DFT results

compound  space group  functional  remark  lowest zone-center optical phonon frequency (negative if imaginary) [cm⁻¹]
TiFe2Cd  P4/mmm, #123  PBEsol  doubtful  136.6